DFT results

LaF₃(0001) slab, reaction La* + 3 F* + 3 CH3COOH(g) → La vacancy + La(CH3COO)3(g) + 3 HF(g) at a top La atom (originally bonded to 9 F), 1.33 nm² surface cell by HSE06-D3(BJ)//r2SCAN+rVV10 (remark: r2SCAN+rVV10 missed its lab check on which materials etch) => overall ΔE per removed atom 5.51 eV
Mo(CH₂CHCH₂)(CO)* → Mo(CO)* + CH₂CHCH₂* on Mo(321) by r2SCAN+rVV10//rev-vdW-DF2 (remark: the same calculation in rev-vdW-DF2 missed its lab check) => activation energy from the adsorbed reactant 0.59 eV
MgCp2 adsorbed on bare Si0.5Ge0.5(100), with buckled dimers (p(2×2)), intact molecule, surface coverage 0.82 nm^-2 by r2SCAN+rVV10 (remark: partly dissociated, with a bond stretched by over 18%; one random arrangement of the alloy) => slab deformation energy 0.88 eV, deformation energy of the adsorbate 3.43 eV, interaction term of the adsorption energy, with adsorbate and surface in their deformed geometries -6.25 eV, ΔE_c,nl on adsorption (nonlocal dispersion term) -0.59 eV
4H-SiC (space group P63mc), interstitial H, net spin 0 μB at charge +1 and 1 μB at charge 0 by HSE06 (remark: one charge is never the lowest (negative U)) => (0/+) thermodynamic transition level above the valence band edge 2.34 eV, (0/+) thermodynamic transition level below the conduction band edge 0.80 eV
HF attack on Si(OH)₃-OH in water with cleavage of the Si-O bond, no further explicit waters, etchant at 1 mol/L, associative path by PBE0-D3(BJ)/SMD//B3LYP-D4 (remark: this method missed its lab check) => G(reactant complex) − G(separated reactants) at 25 °C 3.6 kJ/mol, ΔG_TS1 referenced to the separate reactants (Si–F bond making and H transfer, T = 25 °C) 96.3 kJ/mol, G_rel of the intermediate (adduct, 25 °C, separated reactants as reference) 8.2 kJ/mol, relative free energy of the product complex (PC) at 25 °C, with the sum of the isolated reactants set to zero -32.6 kJ/mol
the gas-phase ligand exchange SiCl(CH3)3 + BH3 → SiHCl(CH3)2 + BH2CH3 by PW6B95-D3(BJ)//ωB97X-D3(BJ) (remark: not checked against measurements) => enthalpy of reaction at 298 K -6.6 kJ/mol
polar o-phase (Pca21) ZrO₂ (001) film with 12 layers of metal ions and vacuum on both sides, polar axis ∥ c, H₂O adsorbed on both sides (2 per side per 27 Å² cell), the positive side losing 1 H⁺ per cell to the negative side by r2SCAN on r2SCAN+rVV10 geometries (remark: not checked against measurements; rough, as the bare film leaves this phase) => change in total energy per cell when the adsorbate-free film takes up H₂O (negative if stabilizing) -6.525 eV
gaseous Ta(OMe)5, name: pentamethoxotantalum by ωB97M-V//ωB97X-D3(BJ) => energy change of the cation on relaxation from the neutral geometry -1.37 eV
Pbcn-phase HfO₂ with Si substituting 6.25% of the cations, polar-phase (001) in-plane lattice, ε_∥ = +3%, this phase in its lowest-energy epitaxial orientation, single quasirandom Hf₃₀Si₂O₆₄ supercell by r2SCAN (remark: not checked against measurements) => pseudocubic lattice parameter, shortest axis 4.948 angstrom, intermediate axis length of the pseudocubic unit cell 5.147 angstrom, longest edge of the pseudocubic cell 5.457 angstrom
clean (110) facet of W, reaction [I]* + MoCl5 → Cl* + [I]MoCl4* at a full inhibitor layer of iodoethane (bound by EtI → C2H4* + I* + ½ H2; 2.7 per nm²), 1.48 nm² supercell by r2SCAN+rVV10 (remark: not checked against measurements) => reaction energy before product desorption, relative to the separated reactants -1.39 eV, reaction energy to the fully separated products, referenced to the separated reactants 1.30 eV
trivalent silicon defect bonded to three Si atoms near the interface of HfO₂/SiO₂ on Si(001), 0.4 Å into the Si from interface 1, the upper (001) face of Si against SiO2, total charge 0, reaction: Si-H → bare Si + H in a nearby bond by r2SCAN + harmonic transition-state theory (remark: one path at one site in one model; only H's modes are counted; no tunnelling; the same calculation in HSE06 missed its lab check) => k_f,H/k_f,D at 125 °C 1.9, k_f,H/k_f,D at 400 °C 1.6
bare Mo(110) vs. a-HfO₂ (6.7 OH/nm²), initial uptake of MoCl5 after the inhibitor butanal (100 Pa; a full layer wherever it stays), 10 Pa precursor partial pressure by transition-state theory on optB88-vdW//r2SCAN+rVV10 (no better than guessing on published processes) (remark: r2SCAN+rVV10 missed its lab check on sticking probabilities; first steps on ideal surfaces, not a film's selectivity; one patch of a glass that a learned potential made; the limits are for a further step that takes 1 s or no time; this approach missed its lab check on selectivity; uptake on HfO2 is rough; uptake on Mo(110) is rough) => lower limit of log10 r_uptake(Mo(110)) − log10 r_uptake(HfO₂) at 250 °C -3.0, lower limit of log10 r_uptake(Mo(110)) − log10 r_uptake(HfO₂) at 400 °C -6.4, lower limit of log10 r_uptake(Mo(110)) − log10 r_uptake(HfO₂) at 550 °C -8.5, upper limit of the common logarithm of the uptake rate on Mo(110) divided by that on HfO₂, 250 °C 0.0, upper limit of the common logarithm of the uptake rate on Mo(110) divided by that on HfO₂, 400 °C -2.0, upper limit of the common logarithm of the uptake rate on Mo(110) divided by that on HfO₂, 550 °C -2.4